harmonic transition-state theory on r2SCAN+rVV10//rev-vdW-DF2 run on dissociation of adsorbed SiF₂CH₃ into adsorbed CH₃ and SiF₂ on Si-terminated C49 TiSi₂(021) (lattice parameters a < c < b) (remark: the same calculation in rev-vdW-DF2 missed its lab check on barriers) finished: log10(kf/s⁻¹) at 200 °C = -1.2, log10(kf/s⁻¹) at 300 °C = 1.1, log10(kf/s⁻¹) at 400 °C = 2.8, log10 of the site-normalized backward rate constant in s⁻¹ at unit coverages, 300 °C = -0.7
harmonic transition-state theory on rev-vdW-DF2 run on the reaction CH3C(CH3)OH* → CH3C(CH2)OH* + H* on Co(0001) (remark: this method missed its lab check on barriers) finished: log10(kf/s⁻¹) at 200 °C = 9.5, log10(kf/s⁻¹) at 300 °C = 10.1, log10(kf/s⁻¹) at 400 °C = 10.5, log10 of the site-normalized backward rate constant in s⁻¹ at unit coverages, 300 °C = 4.3